SrZn3 (11-20) (R-3m, no. 166) (8.6 Å film) was studied in r²SCAN+SOC, where its density of states within about 0.2 eV of the Fermi level equals 0.457 states/eV per atom.